Simulation summary

1. reaction MoCp2* → Mo(Cp)* + (Cp)* on Si-terminated hexagonal MoSi2(10-11): rev-vdW-DF2 (remark: this method puts whole depositions too far uphill; the surface itself rearranges) energy change of the surface reaction, each species adsorbed on its own 0.09 eV
2. amorphous La2Si2O7, reaction Si-O + H2S → Si-SH + H-O of one molecule with one Si-O bond, lowest found in a search over such bonds: r²SCAN on r²SCAN+rVV10 geometries (remark: the same calculation in r2SCAN+rVV10 missed its lab check on reaction energies; a learned potential made the glass; the search is unsure in glasses with a metal; the attacked bond doesn't fully break) net reaction energy E_rxn (reference: molecule in vacuum and empty glass matrix, negative values favorable) 1.03 eV
3. the reaction cyclo[CH2CH2CH2CHCHCH]* → chd* + H* on Rh(100), chd: 1,3-cyclohexadiene: RPBE//rev-vdW-DF2 (remark: not checked against measurements) energy change of the surface reaction, each species adsorbed on its own -0.16 eV
4. elementary step SiH2* → SiH* + H* at the Co/Si-terminated (110) surface of CoSi2: optB88-vdW//rev-vdW-DF2 (remark: not checked against measurements) energy change of the surface reaction, each species adsorbed on its own -0.28 eV
5. CaMgSi2O6 in the amorphous state, reaction Mg-O + NH3 → Mg-NH2 + H-O of one molecule with one Mg-O bond, mean over 3 typical bonds: rev-vdW-DF2 on r²SCAN+rVV10 geometries (remark: the same calculation in r2SCAN+rVV10 missed its lab check on reaction energies; a learned potential made the glass; the search is unsure in glasses with a metal; many such bonds gave no path; at some sites the attacked bond doesn't fully break; at some sites the product is barely a minimum) net reaction energy E_rxn (reference: molecule in vacuum and empty glass matrix, negative values favorable) 1.77 eV
6. dissociation of adsorbed SiH2I2 into adsorbed SiHI2 and H on PF3-precovered Ni/Si-terminated NiSi(111) (2.6 PF3/nm²), 1.16 nm² cell: optB88-vdW//rev-vdW-DF2 (remark: not checked against measurements; it may split as it lands; an adsorbed state may be short-lived) energy change of the surface reaction, each species adsorbed on its own -1.38 eV
7. otherwise clean (110)-oriented InSb surface, reaction C2H5* + H* → C2H6(g) (recombinative desorption) at two bonded surface atoms (In-C2H5 and Sb-H), 1.80 nm² cell: rev-vdW-DF2//r²SCAN+rVV10 (remark: not checked against measurements) ΔE_rxn (separated products) -0.76 eV, ΔE_rxn (adsorbed products, before desorption) -0.97 eV, desorption energy of the gas-phase product 0.21 eV
8. otherwise clean (10-10)-oriented InN surface, reaction OH* + H* → O* + H2(g) (elimination from an adsorbed fragment; the group's H leaves with the other site's H) at two bonded surface atoms (In-OH and N-H), 1.61 nm² cell: RPBE//r²SCAN+rVV10 (remark: not checked against measurements; its electronic state is in doubt; the path's product lies well above the lowest; the surface rearranged as it relaxed) ΔE_rxn (adsorbed products, before desorption) 4.52 eV, desorption energy of the gas-phase product -0.04 eV
9. CuCl(110) slab, ligand transfer Cl* + Zn(CH3)2 → CH3* + ZnCl(CH3), which hands CH3 to a top Cu atom (originally bonded to 3 Cl), 1.60 nm² cell: HSE06-D3(BJ)//r²SCAN+rVV10 (remark: not checked against measurements; the product has a lower form; the whole slab distorted, so it may not be the real surface) energy of the separated products relative to the separated reactants 1.24 eV, desorption energy of the volatile product 1.50 eV
10. the reaction CoCl2* → CoCl* + Cl* on Co/Si-terminated CoSi(100) precovered with 13.7 Si per nm², 1.17 nm² cell: RPBE//rev-vdW-DF2 (remark: this method puts whole depositions too far uphill; it may split as it lands; the surface itself rearranges; the layer rearranges into a higher form than its reference, and a lower one may exist) energy change of the surface reaction, each species adsorbed on its own -1.13 eV
11. elementary step RuCl2(CO)2* → RuCl(CO)2* + Cl* at the Al/Ru-terminated (110) surface of RuAl: rev-vdW-DF2 (remark: this method puts whole depositions too far uphill) energy change of the surface reaction, each species adsorbed on its own -0.05 eV
12. surface reaction SiH3CH3* → CH3* + SiH3* over Si-terminated C54-phase TiSi2(111) pre-covered by 3.7 adsorbed N(CH3)2 per square nanometre, 1.36 nm² cell: rev-vdW-DF2 (remark: not checked against measurements) energy change of the surface reaction, each species adsorbed on its own 0.41 eV
13. adsorbate-free α-Al2O3(0001), ligand transfer O* + SO2Cl2 → O-SO2Cl* + Cl*, which hands Cl to a top Al atom (originally bonded to 3 O), 1.37 nm² cell: ωB97M-V//r²SCAN+rVV10 (remark: not checked against measurements; includes a rearrangement of the surface) ΔE_rxn (separated reactants → product) -2.79 eV
14. reaction HfCpCl3* → HfCl3* + (Cp)* on Hf/N-terminated HfN(100): optB88-vdW//rev-vdW-DF2 (remark: this method puts whole depositions too far uphill) energy change of the surface reaction, each species adsorbed on its own 0.39 eV
15. the reaction Si2H6* + F* → SiH3SiH2* + HF* on Si-terminated HfSi(210) (axes b < c < a): rev-vdW-DF2 (remark: not checked against measurements; an adsorbate has partly split) energy change of the surface reaction, each species adsorbed on its own 1.14 eV
16. TiN(111), with a full layer of NH in the places of the next N, etch step *NH + HF(g) → F (on 1 Ti) + *NH-H (HF splitting its H-F bond), 0.93 nm² cell: r²SCAN+rVV10 (remark: not checked against measurements; a surface atom is also pulled from its site) ΔE_rxn (separated reactants → product) -0.45 eV